First-principles data

Compound & Space group & System & Functional & Remark & Substitution energy [eV] \\
\hline
Zr3S2Te4 & P3m1 & Zr-site Hf (site 2 of 3), 1 in 12 & HSE06+D3(BJ) & - & 0.20 \\
Pd6Cu2B & Fm-3m & Pd-site Ag, 1 in 24 & r2SCAN meta-GGA & doubtful & 0.46 \\